Simulation summary

Ti₂Ni₂AlSb (R3m), (0001) biaxial strain, ε∥ = +1.6%, ε⊥ = 0 / PBEsol / electron effective mass m* 0.86 mₑ
InSc₂AlN₄ (P4̄m2), (001) biaxial strain, ε = +1.5% / AM05 / electron effective mass m* 0.30 mₑ
Si2GeO6 (C222) / PBE / electron effective mass m* 0.54 mₑ
In2AlGaO6 (R3), +2.25% shear strain between [1-100] and [0001] / PBEsol / electron effective mass m* 0.23 mₑ
ordered WSe₀.₂₅S₁.₇₅ (Cm), (100) biaxial strain, ε = -3% / optB88-vdW (remark: doubtful) / electron effective mass m* 0.46 mₑ
Al3P2As (P3m1) / LDA / electron effective mass m* 0.32 mₑ
YScAlN₃ (Imm2) / PBEsol (remark: doubtful) / electron effective mass m* 0.28 mₑ
Ca₄GeN₄ (P2₁/c) / r2SCAN / electron effective mass m* 0.38 mₑ
ordered Mg₀.₄Zn₀.₆O (I4̄m2), +0.75% strain applied along the [001] axis / LDA / electron effective mass m* 0.23 mₑ
4H-carborundum (P6₃mc), (0001) biaxial strain, ε = +1.5% / PBE / electron effective mass m* 0.35 mₑ; vs lab value: unstrained SiC (4H, P63mc): electron mass 0.36 m_e (300 K)
ilmenite-type MgSnO3 (R-3) / PBEsol / electron effective mass m* 0.29 mₑ
KMgYN₂ (P4̄m2), 4 GPa / LDA / electron effective mass m* 0.33 mₑ
CsKGe₂Br₆ (Pm) / LDA / electron effective mass m* 0.57 mₑ
Y₃AlO₆ (Cm), (001) biaxial strain, ε = +1.2% / PBEsol / electron effective mass m* 0.44 mₑ
Sn₂SiGeS₄Se₄ (C2) / SCAN / electron effective mass m* 0.35 mₑ
MgZn2Te3 (P-4m2) / PBEsol / electron effective mass m* 0.11 mₑ